Crystal & Symmetry & Functional & Remark & top zone-centre optical mode [1/cm] \\
\hline
Mo1 W2 & Cmcm & EAM (force field) & without LO-TO splitting & 261 \\
O6 Pb1 Sn2 Sr1 & R3 & DFT (PBEsol) & without LO-TO splitting & 585 \\